crystal; space group; method; net magnetization [μ_B/atom]
SrCa14La; P4/mmm; DFT (r2SCAN); 0.00
V3P2; Pnma, No. 62; DFT (r2SCAN); 0.00
MnTiSe3; P21/m, No. 11; r2SCAN+rVV10; 0.00
Rb2NaNp3S8; Pc, No. 7; r2SCAN+rVV10; 0.57
MnPt2Au; I4/mmm, No. 139; DFT (r2SCAN); 0.00
KFePdO4; P2/m, No. 10; r2SCAN+U; 0.00
Sc4RuZn; P4/mmm, No. 123; DFT (r2SCAN); 0.00
ZnNi2F6; P42/mnm; r2SCAN+U; 0.00
Li6CuB4O10; P1, No. 1; r2SCAN+U; 0.05
BaYCo4P4; P4/mmm, No. 123; DFT (r2SCAN); 0.30
Ca4ZnFe3Si8O24; P2, No. 3; r2SCAN+U; 0.10
Li3Y3PaS8; R-3m; DFT (r2SCAN); 0.07
MnAs4; C2/m, No. 12; DFT (r2SCAN); 0.00
Rb4Ac3PuTe8; R-3m, No. 166; r2SCAN+rVV10; 0.31
La5Ni; Cmcm, No. 63; DFT (r2SCAN); 0.00
Bi2CoTiO6; R3, No. 146; r2SCAN+U; 0.00
SrCoN; Pnma, No. 62; DFT (r2SCAN); 0.59
Rb3Pd2O4; Cmcm, No. 63; DFT (r2SCAN); 0.11
VPd4Au3; I4/mmm, No. 139; DFT (r2SCAN); 0.00
Sc5CoRh2; Pbam, No. 55; DFT (r2SCAN); 0.00
KLi4Ag3F12; Im-3, No. 204; DFT (r2SCAN); 0.10
SrCa7Mn7TiO21; P1, No. 1; r2SCAN+U; 0.51
Ca6La2Mn7CrO24; P-1, No. 2; r2SCAN+U; 0.47
K2CuP4O12; Cc, No. 9; DFT (r2SCAN); 0.05
Sn2MoF8; P-1; r2SCAN+U+rVV10; 0.18
Ni6IrPt; P4/mmm, No. 123; DFT (r2SCAN); 0.78
La3Ga3Ge; Imm2; DFT (r2SCAN); 0.15
Cs2KMn2Br7; I4/mmm, No. 139; r2SCAN+U+rVV10; 0.00
FeNiRh2; I-4m2, No. 119; DFT (r2SCAN); 1.32
K2Mn3Te4; Ibam, No. 72; r2SCAN+rVV10; 0.00
InCr5Se8; Cm, No. 8; DFT (r2SCAN); 1.07
Cu3B7O13Br; F-43c, No. 219; r2SCAN+U; 0.00